When Y$_{3}$ScAu$_{2}$ in Pmc2$_{1}$, no. 26 is calculated with DFT-r2SCAN, the interband ε$_{2}$ at 0.5 eV is 40, the interband ε$_{2}$ at 0.75 eV is 25, the interband ε$_{2}$ at 1 eV is 27, the interband ε$_{2}$ at 1.25 eV is 24, the interband ε$_{2}$ at 1.5 eV is 22 and the interband ε$_{2}$ at 2 eV is 17. When ordered SrRh$_{2}$Sn$_{0.5}$Ge$_{1.5}$ in P$\bar{4}$m2, no. 115 is calculated with DFT-r2SCAN, the interband ε$_{2}$ at 3 eV is 8.8 and the interband ε$_{2}$ at 5 eV is 5.8. We ran r²SCAN+U on Sr$_{3}$TiNb$_{2}$O$_{9}$ in P$\bar{3}$m1, no. 164 and found that its interband ε$_{2}$ at 0.5 eV is 1.4, its interband ε$_{2}$ at 0.75 eV is 0.65, its interband ε$_{2}$ at 1 eV is 0.31, its interband ε$_{2}$ at 1.25 eV is 0.14, its interband ε$_{2}$ at 1.5 eV is 0.08 and its interband ε$_{2}$ at 2 eV is 0.04. We ran r²SCAN+rVV10 on Ba$_{2}$NiBi$_{5}$ in I4mm, no. 107 and found that its interband ε$_{2}$ at 0.5 eV is 59, its interband ε$_{2}$ at 0.75 eV is 41, its interband ε$_{2}$ at 1 eV is 51, its interband ε$_{2}$ at 1.25 eV is 31, its interband ε$_{2}$ at 1.5 eV is 22 and its interband ε$_{2}$ at 2 eV is 14. When Ag$_{8}$Zn$_{2}$Ga in C2/m, no. 12 is calculated with DFT-r2SCAN, the interband ε$_{2}$ at 3 eV is 5.4 and the interband ε$_{2}$ at 5 eV is 3.5. When BaMgIn in Pnma, no. 62 is calculated with DFT-r2SCAN, the interband ε$_{2}$ at 3 eV is 11 and the interband ε$_{2}$ at 5 eV is 3.3. When Cu3Pd3Se8 in R-3m is calculated with DFT-r2SCAN, the interband ε$_{2}$ at 3 eV is 7.2 and the interband ε$_{2}$ at 5 eV is 3.8. We ran DFT-r2SCAN on LaSc$_{4}$In$_{5}$ in P4/mmm, no. 123 and found that its interband ε$_{2}$ at 3 eV is 12 and its interband ε$_{2}$ at 5 eV is 11. When Cu$_{2}$ZnSi in R3m, no. 160 is calculated with DFT-r2SCAN, the interband ε$_{2}$ at 0.5 eV is 110, the interband ε$_{2}$ at 0.75 eV is 68, the interband ε$_{2}$ at 1 eV is 57, the interband ε$_{2}$ at 1.25 eV is 48, the interband ε$_{2}$ at 1.5 eV is 30 and the interband ε$_{2}$ at 2 eV is 21. When Sr$_{4}$BiAs$_{2}$ in I$\bar{4}$2d, no. 122 is calculated with r²SCAN+rVV10, the interband ε$_{2}$ at 0.5 eV is 27, the interband ε$_{2}$ at 0.75 eV is 8.2, the interband ε$_{2}$ at 1 eV is 7.4, the interband ε$_{2}$ at 1.25 eV is 3.7, the interband ε$_{2}$ at 1.5 eV is 1.7 and the interband ε$_{2}$ at 2 eV is 0.19. When W$_{3}$Te$_{4}$ in R$\bar{3}$, no. 148 is calculated with r²SCAN+rVV10, the interband ε$_{2}$ at 3 eV is 11 and the interband ε$_{2}$ at 5 eV is 14. We ran DFT-r2SCAN on C15 GdIr$_{2}$ and found that its interband ε$_{2}$ at 3 eV is 13 and its interband ε$_{2}$ at 5 eV is 7.3. When Pd$_{6}$PtIn in C2/m, no. 12 is calculated with DFT-r2SCAN, the interband ε$_{2}$ at 3 eV is 10 and the interband ε$_{2}$ at 5 eV is 5.2. When La$_{5}$Ag$_{4}$In in P4/mmm, no. 123 is calculated with DFT-r2SCAN, the interband ε$_{2}$ at 0.5 eV is 66, the interband ε$_{2}$ at 0.75 eV is 37, the interband ε$_{2}$ at 1 eV is 26, the interband ε$_{2}$ at 1.25 eV is 24, the interband ε$_{2}$ at 1.5 eV is 19 and the interband ε$_{2}$ at 2 eV is 14. We ran DFT-r2SCAN on AgSn$_{2}$ in I4/mcm, no. 140 and found that its interband ε$_{2}$ at 3 eV is 12 and its interband ε$_{2}$ at 5 eV is 3.0. We ran DFT-r2SCAN on Nd$_{2}$Re$_{3}$B$_{6}$ in C2/c, no. 15 and found that its interband ε$_{2}$ at 0.5 eV is 38, its interband ε$_{2}$ at 0.75 eV is 30, its interband ε$_{2}$ at 1 eV is 23, its interband ε$_{2}$ at 1.25 eV is 20, its interband ε$_{2}$ at 1.5 eV is 21 and its interband ε$_{2}$ at 2 eV is 21. When Ta$_{2}$NiPt in P4mm, no. 99 is calculated with DFT-r2SCAN, the interband ε$_{2}$ at 0.5 eV is 15, the interband ε$_{2}$ at 0.75 eV is 27, the interband ε$_{2}$ at 1 eV is 34, the interband ε$_{2}$ at 1.25 eV is 29, the interband ε$_{2}$ at 1.5 eV is 21 and the interband ε$_{2}$ at 2 eV is 26. When Pd$_{8}$Cu$_{2}$In in C2/m, no. 12 is calculated with DFT-r2SCAN, the interband ε$_{2}$ at 3 eV is 11 and the interband ε$_{2}$ at 5 eV is 5.6. We ran DFT-r2SCAN on CuGa$_{2}$Se$_{4}$ in P$\bar{4}$2m, no. 111 and found that its interband ε$_{2}$ at 0.5 eV is 8.7, its interband ε$_{2}$ at 0.75 eV is 4.2, its interband ε$_{2}$ at 1 eV is 1.8, its interband ε$_{2}$ at 1.25 eV is 1.2, its interband ε$_{2}$ at 1.5 eV is 1.6 and its interband ε$_{2}$ at 2 eV is 1.4. When BaSrSn$_{2}$Bi in Imm2, no. 44 is calculated with r²SCAN+rVV10, the interband ε$_{2}$ at 3 eV is 12 and the interband ε$_{2}$ at 5 eV is 6.5. When PbFe(BO$_{3}$)$_{2}$ in R$\bar{3}$, no. 148 is calculated with r²SCAN+U, the interband ε$_{2}$ at 0.5 eV is 0.00, the interband ε$_{2}$ at 0.75 eV is 0.00, the interband ε$_{2}$ at 1 eV is 0.00, the interband ε$_{2}$ at 1.25 eV is 0.97, the interband ε$_{2}$ at 1.5 eV is 4.4 and the interband ε$_{2}$ at 2 eV is 6.3. We ran DFT-r2SCAN on Cu$_{4}$Sb in I4/m, no. 87 and found that its interband ε$_{2}$ at 0.5 eV is 42, its interband ε$_{2}$ at 0.75 eV is 35, its interband ε$_{2}$ at 1 eV is 32, its interband ε$_{2}$ at 1.25 eV is 29, its interband ε$_{2}$ at 1.5 eV is 22 and its interband ε$_{2}$ at 2 eV is 19. We ran DFT-r2SCAN on TiTaNb$_{4}$ in C2/m, no. 12 and found that its interband ε$_{2}$ at 0.5 eV is 108, its interband ε$_{2}$ at 0.75 eV is 55, its interband ε$_{2}$ at 1 eV is 27, its interband ε$_{2}$ at 1.25 eV is 20, its interband ε$_{2}$ at 1.5 eV is 16 and its interband ε$_{2}$ at 2 eV is 14. We ran DFT-r2SCAN on Sc2Cr2C3 in C2/m and found that its interband ε$_{2}$ at 3 eV is 11 and its interband ε$_{2}$ at 5 eV is 10.